{"compound": "Mg2SeI2", "space_group": "P-3m1", "method": "DFT (LDA)", "mean electron mass [electron masses]": 0.38}
{"compound": "BaCa2MgSn2O8", "space_group": "P-3", "method": "DFT-PBEsol", "mean electron mass [electron masses]": 0.37}
{"compound": "Hf2ZrS3Se3", "space_group": "P31m", "system": "two-dimensional (2D) nanosheet, 2-layer slab", "method": "r2SCAN+D3(BJ)", "mean electron mass [electron masses]": 0.45}
{"compound": "BaBiS2F", "space_group": "P4/nmm", "method": "DFT-PBEsol", "mean electron mass [electron masses]": 0.18}
{"compound": "Y4N2STeSe", "space_group": "Cm", "method": "GLLB-SC", "mean electron mass [electron masses]": 0.76}
{"compound": "AgZnPO4", "space_group": "I-4", "method": "DFT-PBEsol", "mean electron mass [electron masses]": 0.41}
{"compound": "Rb2PbGe2Se4", "space_group": "C2/m", "method": "DFT-r2SCAN", "mean electron mass [electron masses]": 0.32}
{"compound": "PdTeO3", "space_group": "P2_1/m", "method": "HISS+SOC", "mean electron mass [electron masses]": 0.59}
{"compound": "AlB2P2As", "space_group": "I-4m2", "method": "SCAN", "remark": "doubtful", "mean electron mass [electron masses]": 0.40}
{"compound": "La2SeF2Cl2", "space_group": "R-3m", "method": "vdW-DF2", "remark": "doubtful", "mean electron mass [electron masses]": 7.18}
{"compound": "Ca4GeTe4Se", "space_group": "I4", "method": "DFT-PBEsol", "remark": "doubtful", "mean electron mass [electron masses]": 0.40}
{"compound": "Ge2SnF8", "space_group": "C2/m", "method": "r2SCAN+rVV10", "mean electron mass [electron masses]": 1.24}
{"compound": "BaAuBiSe3", "space_group": "P2_1/m", "method": "DFT-r2SCAN", "remark": "doubtful", "mean electron mass [electron masses]": 0.30}
{"compound": "GdSI", "space_group": "Pmmn", "system": "two-dimensional (2D) nanosheet, 1L", "method": "HSEsol", "mean electron mass [electron masses]": 0.52}
{"compound": "HfS2", "space_group": "R-3m", "system": "two-dimensional (2D) nanosheet, 1L", "method": "r2SCAN+rVV10", "mean electron mass [electron masses]": 0.45}
{"compound": "CdHgGeSiP4", "space_group": "I-4", "method": "DFT-r2SCAN", "remark": "doubtful", "mean electron mass [electron masses]": 0.18}
{"compound": "TiSiC2", "space_group": "Pmc2_1", "method": "TASK", "remark": "doubtful", "mean electron mass [electron masses]": 0.60}
{"compound": "Cs2AuBr7", "space_group": "I4/mmm", "method": "DFT-r2SCAN", "mean electron mass [electron masses]": 0.40}
{"compound": "ZrHf2S6", "space_group": "P-31m", "method": "r2SCAN+D3(BJ)", "mean electron mass [electron masses]": 0.64}
{"compound": "In3GaSe4", "space_group": "Cm", "system": "two-dimensional (2D) nanosheet, 2-layer slab", "method": "rVV10", "mean electron mass [electron masses]": 0.14}
{"compound": "ZrTiSnS6", "space_group": "R3", "method": "r2SCAN+D3(BJ)", "mean electron mass [electron masses]": 0.77}
{"compound": "MoReS4", "space_group": "Pm", "system": "two-dimensional (2D) nanosheet, 2-layer slab", "method": "r2SCAN+D3(BJ)", "remark": "doubtful", "mean electron mass [electron masses]": 1.12}
{"compound": "Li2RaSiS4", "space_group": "I-42m", "method": "N12", "mean electron mass [electron masses]": 0.48}
{"compound": "Na4LiSbO5", "space_group": "Cm", "method": "AM05", "mean electron mass [electron masses]": 0.38}